## tetragonal SrCu2SiAs (I4mm, no. 107), on the lattice of SrPd2SiAs
PBEsol results
phonon contribution to the basal-plane electrical resistivity at 300 K: 24.96 μΩ·cm
phonon-limited resistivity along the c axis at 300 K: 24.02 μΩ·cm
electron-phonon coupling strength λ: 0.414
300 K electron mean free path: 8.106 nm

## NbNiCuAl (P-6m2)
r2SCAN results
phonon contribution to the basal-plane electrical resistivity at 300 K: 55.68 μΩ·cm
phonon-limited resistivity along the c axis at 300 K: 68.39 μΩ·cm
electron-phonon coupling strength λ: 0.349
300 K electron mean free path: 4.683 nm

## tetragonal Zn3Al2 (I4/mmm, no. 139)
r2SCAN results
phonon contribution to the basal-plane electrical resistivity at 300 K: 3.841 μΩ·cm
phonon-limited resistivity along the c axis at 300 K: 4.554 μΩ·cm
electron-phonon coupling strength λ: 0.456
300 K electron mean free path: 16.47 nm

## hexagonal PtGa (P63/mmc, no. 194), on the lattice of PtSn
r2SCAN results
phonon contribution to the basal-plane electrical resistivity at 300 K: 15.01 μΩ·cm
phonon-limited resistivity along the c axis at 300 K: 32.34 μΩ·cm
electron-phonon coupling strength λ: 0.597
300 K electron mean free path: 7.917 nm

## tetragonal Rh3Sn (I4/mmm, no. 139)
PBEsol results
phonon contribution to the basal-plane electrical resistivity at 300 K: 43.51 μΩ·cm
phonon-limited resistivity along the c axis at 300 K: 65.56 μΩ·cm
electron-phonon coupling strength λ: 0.776
300 K electron mean free path: 2.723 nm

## tetragonal TaCuGe2 (P4/nmm, no. 129)
PBEsol results
remark: doubtful
phonon contribution to the basal-plane electrical resistivity at 300 K: 50.41 μΩ·cm
phonon-limited resistivity along the c axis at 300 K: 114.6 μΩ·cm
electron-phonon coupling strength λ: 0.242
300 K electron mean free path: 7.944 nm

## hcp In (P63/mmc, no. 194)
PBEsol results
phonon contribution to the basal-plane electrical resistivity at 300 K: 12.16 μΩ·cm
phonon-limited resistivity along the c axis at 300 K: 9.136 μΩ·cm
300 K electron mean free path: 6.981 nm
lab value: In (I4/mmm): resistivity = 8.33 μΩ cm (in the basal plane, 298 K); In (tetragonal, I4/mmm): resistivity = 8 μΩ cm (single crystal, along c, 298 K)

## trigonal Nb2CuCS2 (P3m1, no. 156)
r2SCAN results
phonon contribution to the basal-plane electrical resistivity at 300 K: 47.51 μΩ·cm
phonon-limited resistivity along the c axis at 300 K: 290.9 μΩ·cm
electron-phonon coupling strength λ: 0.631
300 K electron mean free path: 3.181 nm